{"compound": "the second intermediate in the aqueous cleavage of the Si-O bond of Si-OH at a corner of the cube Si8O12, whose other corners bear H (a cluster model of SiO2) by water", "system": "3 further explicit waters, in pure water, associative path; at this point: adduct", "method": "B3LYP-D4/C-PCM", "Si-O bond distance (bond to the leaving group) [Å]": 1.681}
{"compound": "In-Ga-Zn oxide (amorphous, 2:1:3 metal atomic ratio)", "system": "Zn atom (bonded to 4 O; to 5 O without the defect; 2.16 Å from the defect) at an O vacancy (charge 0; the missing O was bonded to 1 In and 3 Zn; nearest metals In at 1.4 Å, Zn at 1.9 Å, Zn at 2.0 Å, Zn at 2.2 Å and Zn at 3.2 Å)", "method": "r²SCAN", "remark": "not checked against measurements; a learned potential made the glass; with the core hole its sign may differ", "ΔE_B(Zn 1s, initial state) with respect to the pristine-film Zn average [eV]": 0.54, "initial-state Zn 1s core-level binding energy shift relative to the same atom in the defect-free structure [eV]": 0.59}
{"compound": "CH₃N(CH₃)CH₂CH(O)N(CH₃)CH₃* → CH₃N(CH₃)CH₂CHN(CH₃)CH₃* + O* on Co(0001)", "method": "harmonic transition-state theory on rev-vdW-DF2", "remark": "this method missed its lab check on barriers", "log10 k_fwd (s⁻¹) at 200 °C": 7.6, "log10 k_fwd (s⁻¹) at 300 °C": 8.7, "log10 k_fwd (s⁻¹) at 400 °C": 9.4, "log10 of the backward rate constant in site⁻¹ s⁻¹ at 300 °C and unit coverages": 6.0}
{"compound": "t-HfO₂ (101) slab in vacuum (P42/nmc, 6 cation layers)", "system": "indexed on a 3.6 × 3.6 × 5.2 Å cell, with 2 H2O taken up on each face, doped with 1 Ti for Hf per 45 Å² cell, dopants in the outermost cation layer at the face with the lower vacuum level before doping", "method": "LDA on r2SCAN+rVV10 geometries", "remark": "not checked against measurements; includes the doped film's leaving its phase; sensitive to the arrangement of H", "Δ(ΔE_vac) on doping (higher minus lower vacuum-level face of the undoped film) [eV]": 1.51}